When antipolar o-HfO2 (Pbca) (polar-phase (111) in-plane lattice, ε∥ = 0%, this phase in its lowest-energy epitaxial orientation) is calculated with HSE06 on r2SCAN+rVV10 geometries (remark: not checked against measurements), the highest filled level relative to the polar Pca21 film's (aligned at the anions) is -0.12 eV and the lowest empty level relative to the polar Pca21 film's (aligned at the anions) is -0.21 eV.
When m-phase ZrO2 (P21/c) with a silicon content of 6.25% of all cations (polar-phase (111) in-plane lattice, ε∥ = -1%, this phase in its lowest-energy epitaxial orientation, single quasirandom Zr30Si2O64 supercell) is calculated with HSE06 on r2SCAN+rVV10 geometries (remark: not checked against measurements; the monoclinic phase is strongly distorted), the highest filled level relative to the polar Pca21 film's (aligned at the anions) is -0.18 eV and the lowest empty level relative to the polar Pca21 film's (aligned at the anions) is 0.11 eV.
We ran HSE06 on r2SCAN+rVV10 geometries on tetragonal (P42/nmc) ZrO2 with Al on 6.25% of the cation sites and compensating vacancies on 1.56% of the O sites (clamped to the polar phase's (001) plane at -2% biaxial strain, in its own lowest orientation, one quasi-random Zr30Al2O63 cell) (remark: not checked against measurements) and found that its highest filled level relative to the polar Pca21 film's (aligned at the anions) is -0.20 eV and its lowest empty level relative to the polar Pca21 film's (aligned at the anions) is 0.09 eV.
We ran HSE06 on r2SCAN+rVV10 geometries on t-HfO2:Sr (P42/nmc) with 3.12% Sr on the cation sublattice and 1.56% charge-compensating V_O on the O sublattice (polar-phase (001) in-plane lattice, ε∥ = -2%, this phase in its lowest-energy epitaxial orientation, single quasirandom Hf31SrO63 supercell) (remark: not checked against measurements; the tetragonal cell is distorted, and is tetragonal only on average) and found that its highest filled level relative to the polar Pca21 film's (aligned at the anions) is 0.08 eV and its lowest empty level relative to the polar Pca21 film's (aligned at the anions) is 0.69 eV.
When monoclinic (P21/c) ZrO2 with Ti on 6.25% of the cation sites (clamped to the polar phase's (001) plane at -2% biaxial strain, in its own lowest orientation, one quasi-random Zr30Ti2O64 cell) is calculated with HSE06 on r2SCAN+rVV10 geometries (remark: not checked against measurements), the highest filled level relative to the polar Pca21 film's (aligned at the anions) is -0.11 eV and the lowest empty level relative to the polar Pca21 film's (aligned at the anions) is -0.03 eV.
When Ca-doped polar orthorhombic Hf0.5Zr0.5O2 (Pca2₁) with Ca on 3.12% of cation sites and charge-compensating vacancies on 1.56% of O sites (polar-phase (001) in-plane lattice, ε∥ = +3%, this phase in its lowest-energy epitaxial orientation, single quasirandom Zr16Hf15CaO63 supercell) is calculated with HSE06 on r2SCAN+rVV10 geometries (remark: not checked against measurements), the highest filled level relative to the polar Pca21 film's (aligned at the anions) is -0.06 eV and the lowest empty level relative to the polar Pca21 film's (aligned at the anions) is 0.09 eV.
When antipolar orthorhombic (Pbca) Hf0.5Zr0.5O2 doped with 6.25 cat.% Sc, charge-compensated by oxygen vacancies on 1.56% of the O sites (polar-phase (111) in-plane lattice, ε∥ = +2%, this phase in its lowest-energy epitaxial orientation, single quasirandom Hf15Zr15Sc2O63 supercell) is calculated with HSE06 on r2SCAN+rVV10 geometries (remark: not checked against measurements), the highest filled level relative to the polar Pca21 film's (aligned at the anions) is -0.07 eV and the lowest empty level relative to the polar Pca21 film's (aligned at the anions) is 0.08 eV.
When antipolar orthorhombic (Pbca) HfO2 doped with 3.12 cat.% Ba, charge-compensated by oxygen vacancies on 1.56% of the O sites (polar-phase (111) in-plane lattice, ε∥ = -3%, this phase in its lowest-energy epitaxial orientation, single quasirandom Hf31BaO63 supercell) is calculated with HSE06 on r2SCAN+rVV10 geometries (remark: not checked against measurements), the highest filled level relative to the polar Pca21 film's (aligned at the anions) is -0.06 eV and the lowest empty level relative to the polar Pca21 film's (aligned at the anions) is 0.21 eV.